DFT results

wurtzite AlN [#186], nearest-neighbor Ga_Al–Si_Al pair, ground-state structure at each charge state q / r²SCAN (remark: not checked against measurements) / P_min (q = +1, E_F at VBM), lowest principal value of the elastic dipole tensor P_ij (P > 0 for expansion): -5.9 eV / intermediate principal value of the elastic dipole tensor (positive = expansive) for charge state +1, Fermi level at the VBM: -5.7 eV / elastic dipole tensor, max. principal value (q = +1, E_F at VBM, > 0 for expansion): 5.1 eV
zircon-type ZrSiO4, Ca_i center, in the energetically most favorable arrangement on its migration route / GGA-PBEsol (remark: not checked against measurements) / P_min (q = +2, E_F at VBM), lowest principal value of the elastic dipole tensor P_ij (P > 0 for expansion): 9.7 eV / intermediate principal value of the elastic dipole tensor (positive = expansive) for charge state +2, Fermi level at the VBM: 22.1 eV / elastic dipole tensor, max. principal value (q = +2, E_F at VBM, > 0 for expansion): 27.7 eV
c-BN, Pt_i center, in the energetically most favorable arrangement on its migration route / r²SCAN (remark: not checked against measurements) / lowest eigenvalue of the elastic dipole tensor in charge state 0 (positive for lattice expansion): 48.1 eV / median of the three elastic dipole tensor eigenvalues for the defect with charge 0 (positive when the crystal tends to expand): 49.3 eV / maximum eigenvalue of the elastic dipole tensor P_ij for q = 0 (positive = expansive): 81.7 eV
cubic Y2O3 [Ia-3], N on O's site next to Si on Y's site, in its lowest form at each charge / DD-r2SCAN (remark: the supercell may bias an open shell's anisotropy; not checked against measurements) / P_min (q = +1, E_F at VBM), lowest principal value of the elastic dipole tensor P_ij (P > 0 for expansion): -13.5 eV / intermediate principal value of the elastic dipole tensor (positive = expansive) for charge state +1, Fermi level at the VBM: -10.6 eV / elastic dipole tensor, max. principal value (q = +1, E_F at VBM, > 0 for expansion): -7.8 eV